Mg₂NiTa₂O₈ (space group C2/m, no. 12), temperature: 300, grain: 50, mass of: Ta, mass: 45.0 by Boltzmann equation in r²SCAN, with Ta's mass set to 45 (remark: without scattering by spins) => r2SCAN lattice thermal conductivity κ_lat in the b direction at 300 K from the Boltzmann transport equation with one element's mass altered 14.18 W/(m·K), r²SCAN Boltzmann transport lattice thermal conductivity κ_lat along c at 300 K with an artificial mass for one element 8.92 W/(m·K), average lattice thermal conductivity at 300 K for a grain size of 50 nm (BTE, r2SCAN, atomic mass of one element modified) 6.10 W/(m·K)
MgAlCrO4 (space group Imma), temperature: 300, mass of: Cr, mass: 27.0 by Boltzmann equation in r²SCAN, with Cr's mass set to 27 (remark: without scattering by spins) => r2SCAN lattice thermal conductivity κ_lat in the b direction at 300 K from the Boltzmann transport equation with one element's mass altered 44.33 W/(m·K), r²SCAN Boltzmann transport lattice thermal conductivity κ_lat along c at 300 K with an artificial mass for one element 45.92 W/(m·K)
In₂PbTe (space group I4̄2d, no. 122), temperature: 300, mass of: Pb, mass: 118.7 by Boltzmann equation in r²SCAN+rVV10, with Pb's mass set to 118.7 (remark: without scattering by electrons; metallic, and in good metals electrons carry most of the heat; the lattice part leaves out scattering by electrons, so may be too high) => r2SCAN lattice thermal conductivity κ_lat in the b direction at 300 K from the Boltzmann transport equation with one element's mass altered 1.42 W/(m·K), r²SCAN Boltzmann transport lattice thermal conductivity κ_lat along c at 300 K with an artificial mass for one element 1.30 W/(m·K)
iron thioaluminate (FeAl₂S₄) (space group P3̄m1, no. 164), temperature: 300, mass of: Al, mass: 69.7 by Boltzmann equation in r²SCAN+rVV10, with Al's mass set to 69.7 (remark: without scattering by spins) => r2SCAN lattice thermal conductivity κ_lat in the b direction at 300 K from the Boltzmann transport equation with one element's mass altered 10.86 W/(m·K), r²SCAN Boltzmann transport lattice thermal conductivity κ_lat along c at 300 K with an artificial mass for one element 1.70 W/(m·K)
ZnSb₂ (space group I4₁22, no. 98), temperature: 300, mass of: Zn, mass: 112.4 by Boltzmann equation in r²SCAN+rVV10, with Zn's mass set to 112.4 (remark: without scattering by electrons) => r2SCAN lattice thermal conductivity κ_lat in the b direction at 300 K from the Boltzmann transport equation with one element's mass altered 1.56 W/(m·K), r²SCAN Boltzmann transport lattice thermal conductivity κ_lat along c at 300 K with an artificial mass for one element 2.23 W/(m·K)
NaGd4S5 (space group I4/m), temperature: 300, mass of: S, mass: 128.0 by Boltzmann equation in r²SCAN, with S's mass set to 128 (remark: without scattering by electrons or spins; metallic, and in good metals electrons carry most of the heat; the lattice part leaves out scattering by electrons, so may be too high) => r2SCAN lattice thermal conductivity κ_lat in the b direction at 300 K from the Boltzmann transport equation with one element's mass altered 11.79 W/(m·K), r²SCAN Boltzmann transport lattice thermal conductivity κ_lat along c at 300 K with an artificial mass for one element 17.43 W/(m·K)
inverse trirutile Cr₂WO₆, temperature: 300, mass of: W, mass: 127.6 by Boltzmann equation in r²SCAN, with W's mass set to 127.6 (remark: without scattering by spins) => r2SCAN lattice thermal conductivity κ_lat in the b direction at 300 K from the Boltzmann transport equation with one element's mass altered 25.48 W/(m·K), r²SCAN Boltzmann transport lattice thermal conductivity κ_lat along c at 300 K with an artificial mass for one element 26.03 W/(m·K)
Pb₃SnO₈ (space group Immm, no. 71), temperature: 300, mass of: Sn, mass: 72.6 by Boltzmann equation in r²SCAN, with Sn's mass set to 72.6 (remark: without scattering by electrons) => r2SCAN lattice thermal conductivity κ_lat in the b direction at 300 K from the Boltzmann transport equation with one element's mass altered 12.70 W/(m·K), r²SCAN Boltzmann transport lattice thermal conductivity κ_lat along c at 300 K with an artificial mass for one element 10.76 W/(m·K)
GdAlO3 perovskite (space group Pnma), temperature: 300, grain: 20, mass of: Al, mass: 45.0 by Boltzmann equation in r²SCAN, with Al's mass set to 45 (remark: without scattering by spins) => r2SCAN lattice thermal conductivity κ_lat in the b direction at 300 K from the Boltzmann transport equation with one element's mass altered 9.47 W/(m·K), r²SCAN Boltzmann transport lattice thermal conductivity κ_lat along c at 300 K with an artificial mass for one element 10.19 W/(m·K), average lattice thermal conductivity at 300 K for a grain size of 20 nm (BTE, r2SCAN, atomic mass of one element modified) 3.25 W/(m·K)
CuMnGaS₃ (space group Cm, no. 8), temperature: 300, mass of: S, mass: 79.0 by Boltzmann equation in r²SCAN, with S's mass set to 79 (remark: without scattering by spins) => r2SCAN lattice thermal conductivity κ_lat in the b direction at 300 K from the Boltzmann transport equation with one element's mass altered 7.41 W/(m·K), r²SCAN Boltzmann transport lattice thermal conductivity κ_lat along c at 300 K with an artificial mass for one element 6.15 W/(m·K)
CrSI (space group Pmmn, no. 59), temperature: 300, mass of: I, mass: 35.5 by Boltzmann equation in r²SCAN+rVV10, with I's mass set to 35.5 (remark: without scattering by spins) => r2SCAN lattice thermal conductivity κ_lat in the b direction at 300 K from the Boltzmann transport equation with one element's mass altered 14.44 W/(m·K), r²SCAN Boltzmann transport lattice thermal conductivity κ_lat along c at 300 K with an artificial mass for one element 1.46 W/(m·K)
CrP₂O₇ (space group P2₁, no. 4), temperature: 300, mass of: Cr, mass: 200.0 by Boltzmann equation in r²SCAN, with Cr's mass set to 200 (remark: without scattering by spins) => r2SCAN lattice thermal conductivity κ_lat in the b direction at 300 K from the Boltzmann transport equation with one element's mass altered 2.86 W/(m·K), r²SCAN Boltzmann transport lattice thermal conductivity κ_lat along c at 300 K with an artificial mass for one element 3.87 W/(m·K)
Sc₂InO (space group P6₃/mmc, no. 194), temperature: 300, mass of: In, mass: 45.0 by Boltzmann equation in r²SCAN, with In's mass set to 45 (remark: without scattering by electrons; metallic, and in good metals electrons carry most of the heat; the lattice part leaves out scattering by electrons, so may be too high) => r2SCAN lattice thermal conductivity κ_lat in the b direction at 300 K from the Boltzmann transport equation with one element's mass altered 15.81 W/(m·K), r²SCAN Boltzmann transport lattice thermal conductivity κ_lat along c at 300 K with an artificial mass for one element 10.43 W/(m·K)
Zr₃AuS (space group Cmcm, no. 63), temperature: 300, mass of: Au, mass: 91.2 by Boltzmann equation in r²SCAN+rVV10, with Au's mass set to 91.2 (remark: without scattering by electrons; metallic, and in good metals electrons carry most of the heat; the lattice part leaves out scattering by electrons, so may be too high) => r2SCAN lattice thermal conductivity κ_lat in the b direction at 300 K from the Boltzmann transport equation with one element's mass altered 2.57 W/(m·K), r²SCAN Boltzmann transport lattice thermal conductivity κ_lat along c at 300 K with an artificial mass for one element 4.79 W/(m·K)
famatinite-type Cu₃AsSe₄, temperature: 300, grain: 20, mass of: As, mass: 27.0 by Boltzmann equation in r²SCAN, with As's mass set to 27 (remark: without scattering by electrons) => r2SCAN lattice thermal conductivity κ_lat in the b direction at 300 K from the Boltzmann transport equation with one element's mass altered 4.79 W/(m·K), r²SCAN Boltzmann transport lattice thermal conductivity κ_lat along c at 300 K with an artificial mass for one element 3.76 W/(m·K), average lattice thermal conductivity at 300 K for a grain size of 20 nm (BTE, r2SCAN, atomic mass of one element modified) 1.30 W/(m·K)
SrZrP₂ (space group R3̄m, no. 166), temperature: 300, grain: 20, mass of: Zr, mass: 178.5 by Boltzmann equation in r²SCAN, with Zr's mass set to 178.5 (remark: without scattering by electrons; metallic, and in good metals electrons carry most of the heat; the lattice part leaves out scattering by electrons, so may be too high) => r2SCAN lattice thermal conductivity κ_lat in the b direction at 300 K from the Boltzmann transport equation with one element's mass altered 7.05 W/(m·K), r²SCAN Boltzmann transport lattice thermal conductivity κ_lat along c at 300 K with an artificial mass for one element 5.25 W/(m·K), average lattice thermal conductivity at 300 K for a grain size of 20 nm (BTE, r2SCAN, atomic mass of one element modified) 2.83 W/(m·K)